Computed values

formula; space group; functional; result
Sc5ZrRh6; Cmmm; DFT-r2SCAN; "number of 3d electrons per scandium atom in filled states 1.8; band center ε_3d − EF of occupied Sc states -2.86 eV; number of 4d electrons per zirconium atom in filled states 2.9; band center ε_4d − EF of occupied Zr states -3.27 eV; number of 4d electrons per rhodium atom in filled states 8.4; band center ε_4d − EF of occupied Rh states -3.13 eV"
KSr2IrH8; P-3m1; DFT-r2SCAN; "number of 3p electrons per potassium atom in filled states 6.0; centre of gravity of the occupied K 3p states with respect to the top of the valence band -14.31 eV; number of 5d electrons per iridium atom in filled states 8.2; centre of gravity of the occupied Ir 5d states with respect to the top of the valence band -3.30 eV; number of 1s electrons per hydrogen atom in filled states 1.4; centre of gravity of the occupied H 1s states with respect to the top of the valence band -3.56 eV"
C8H24N6NiO4; P-1; r2SCAN+rVV10; "number of 2p electrons per carbon atom in filled states 2.9; centre of gravity of the occupied C 2p states with respect to the top of the valence band -6.30 eV; number of 2p electrons per oxygen atom in filled states 4.4; centre of gravity of the occupied O 2p states with respect to the top of the valence band -4.65 eV"
GaGeS; R-3m; r2SCAN+rVV10; "number of 4s electrons per gallium atom in filled states 1.1; centre of gravity of the occupied Ga 4s states with respect to the top of the valence band -7.83 eV; number of 4p electrons per gallium atom in filled states 1.7; number of 4s electrons per germanium atom in filled states 1.2; centre of gravity of the occupied Ge 4s states with respect to the top of the valence band -9.34 eV; number of 4p electrons per germanium atom in filled states 2.8"
Sc2Ag2Zn15; R-3m; DFT-r2SCAN; "number of 3d electrons per scandium atom in filled states 2.3; band center ε_3d − EF of occupied Sc states -1.56 eV; number of 4d electrons per silver atom in filled states 9.9; band center ε_4d − EF of occupied Ag states -5.35 eV; number of 3d electrons per zinc atom in filled states 10; band center ε_3d − EF of occupied Zn states -7.82 eV"
Cs3Ni2Cl8; C2; r2SCAN+U+rVV10; "number of 5p electrons per cesium atom in filled states 6.0; band center ε_5p − EF of occupied Cs states -6.43 eV; number of 3d electrons per nickel atom in filled states 8.1; band center ε_3d − EF of occupied Ni states -3.97 eV; number of 3p electrons per chlorine atom in filled states 5.6; band center ε_3p − EF of occupied Cl states -1.79 eV"
GdCo2In; Pmma; DFT-r2SCAN; "number of 5s electrons per indium atom in filled states 1.2; band center ε_5s − EF of occupied In states -6.10 eV; number of 5p electrons per indium atom in filled states 2.3; band center ε_5p − EF of occupied In states -2.65 eV"
Ba3Ag3Sn8; C2/m; DFT-r2SCAN; "number of 5p electrons per tin atom in filled states 2.9; band center ε_5p − EF of occupied Sn states -2.72 eV"
Ni2IrPd; P4/mmm; DFT-r2SCAN; "number of 3d electrons per nickel atom in filled states 8.7; band center ε_3d − EF of occupied Ni states -2.17 eV; number of 5d electrons per iridium atom in filled states 8.0; band center ε_5d − EF of occupied Ir states -3.73 eV; number of 4d electrons per palladium atom in filled states 9.3; band center ε_4d − EF of occupied Pd states -3.23 eV"
FeRu4Ir4; I4/mmm; DFT-r2SCAN; "number of 3d electrons per iron atom in filled states 6.5; band center ε_3d − EF of occupied Fe states -3.32 eV; number of 4d electrons per ruthenium atom in filled states 7.2; band center ε_4d − EF of occupied Ru states -3.30 eV; number of 5d electrons per iridium atom in filled states 7.8; band center ε_5d − EF of occupied Ir states -3.83 eV"
La2Ni3AlSn4; P-4m2; DFT-r2SCAN; "number of 5d electrons per lanthanum atom in filled states 2.3; band center ε_5d − EF of occupied La states -2.42 eV; number of 4f electrons per lanthanum atom in filled states 0.2; band center ε_4f − EF of occupied La states -1.58 eV; number of 3d electrons per nickel atom in filled states 8.9; band center ε_3d − EF of occupied Ni states -1.74 eV"
copper(I) vanadate; I-42m; DFT-r2SCAN; "number of 3d electrons per copper atom in filled states 9.7; centre of gravity of the occupied Cu 3d states with respect to the top of the valence band -1.27 eV; number of 3d electrons per vanadium atom in filled states 3.1; centre of gravity of the occupied V 3d states with respect to the top of the valence band -4.77 eV; number of 2p electrons per oxygen atom in filled states 5.0; centre of gravity of the occupied O 2p states with respect to the top of the valence band -5.84 eV"